Simulation summary

When MgCd3HgO5 (space group Cm) is calculated with MACE-MPA-0 (machine-learned potential), the elastic Debye temperature is 303.5 K.
When tetragonal GaZnTiHf (space group I4̄m2, no. 119) is calculated with GGA-PBEsol, the elastic Debye temperature is 321.3 K.
We ran PET-MAD-S 1.6 (machine-learned potential) on monoclinic Sn₂GeSi₄C₃ (space group Cm, no. 8) and found that its elastic Debye temperature is 495.8 K.
When orthorhombic KFr₃BrCl₃ (space group Amm2, no. 38) is calculated with r²SCAN, the elastic Debye temperature is 113.4 K.
We ran GGA-PBEsol on CrRu5Si4 (space group P4/mmm) (remark: not the ground state) and found that its elastic Debye temperature is 533.9 K.
When monoclinic PdCaGe (space group P2₁/c, no. 14) is calculated with GGA-PBEsol, the elastic Debye temperature is 266.3 K.
When orthorhombic NiCa₂ (space group Pnma, no. 62) is calculated with GGA-PBEsol, the elastic Debye temperature is 249.9 K.
We ran SevenNet-0 (machine-learned potential) on orthorhombic Al₄Pt₃Pd₃Ca₂ (space group Cmmm, no. 65) and found that its elastic Debye temperature is 277.6 K.
We ran GGA-PBEsol on monoclinic WTaSiC₃ (space group Cm, no. 8) and found that its elastic Debye temperature is 433.4 K.
We ran r²SCAN on orthorhombic ZrSrSb₂O₈ (space group Cmmm, no. 65) and found that its elastic Debye temperature is 515.1 K.
When tetragonal Ni₂CoPt₁₂ (space group I4/m, no. 87) is calculated with SevenNet-l3i5 (machine-learned potential), the elastic Debye temperature is 263.8 K.
We ran HSE on orthorhombic RbCsBr₂F₂ (space group Cmcm, no. 63) and found that its elastic Debye temperature is 140.1 K.
We ran MACE-MPA-0 (machine-learned potential) on Sr2Y2O5 (space group C2/m) and found that its elastic Debye temperature is 410.9 K.
When orthorhombic Ni₂LaGeN (space group Cmcm, no. 63) is calculated with GGA-PBEsol, the elastic Debye temperature is 415.5 K.
When orthorhombic MnWTa₂ (space group Pmma, no. 51) is calculated with GGA-PBEsol, the elastic Debye temperature is 347.5 K.
We ran GGA-PBEsol on rhombohedral Sc₂MgSe (space group R3̄m, no. 166) and found that its elastic Debye temperature is 343.2 K.